{"formula": "bare monoclinic HfO2(-111)", "case": "surface Hf atom (bonded to 6 O, and to O of the adsorbate; 1.3 Å below the adsorbate-free surface's top heavy atom) beside intact adsorbed CO2, coverage 0.76 per nm²", "xc": "PBEsol ΔSCF on r2SCAN+rVV10 geometries", "remark": "its lab check passed, but had no case like this; its calibration, in a metal, may not carry over; less sure for a transition metal in a compound", "core-level Hf 4f7/2 binding energy (from the vacuum level of the adsorbate-free surface, calibrated to one measured line) [eV]": 21.35}
{"formula": "α-cristobalite SiO2(101) slab with single (Q3) silanols at a coverage of 4.9 nm⁻²", "case": "Hf atom (in C7H12HfNO2; bonded to 2 O, N and 5 C, and to O of the surface) of the adsorbed product of the step O-Hf(C5H5)(NMe2)2* + H2O2 → O-Hf(C5H5)(NMe2)(OOH)* + HNMe2 (earlier: HfCp(NMe2)3 binds at O-H and loses NMe2 as HNMe2), θ = 0.61 nm⁻²", "xc": "PBEsol ΔSCF on r2SCAN+rVV10 geometries", "remark": "its lab check passed, but had no case like this; its calibration, in a metal, may not carry over; the product may have lower forms; less sure for a transition metal in a compound", "core-level Hf 4f7/2 binding energy (from the vacuum level of the adsorbate-free surface, calibrated to one measured line) [eV]": 21.10}